cubic Tl2B12H12 (Fm-3) was studied in HSE06, where its calculated min. direct gap equals 5.75 eV, its calculated SOC-corrected band gap equals 4.70 eV and its calculated smallest same-k valence-to-conduction gap with SOC equals 5.09 eV.
Within HSE06, rhombohedral NaSn2(AsO4)3 (R-3c) is found to have a calculated energy band gap of 4.11 eV.
Mn2GaB2 (Cmmm) was studied in r2SCAN, where its ΔEf equals -0.29 eV atom⁻¹.
Within r2SCAN+rVV10, Cs3AsBr6 (P21/c) is found to have a ⟨V_Bader⟩(Cs) of 39.9 Å^3, a ⟨V_Bader⟩(As) of 15.8 Å^3 and a ⟨V_Bader⟩(Br) of 41.9 Å^3.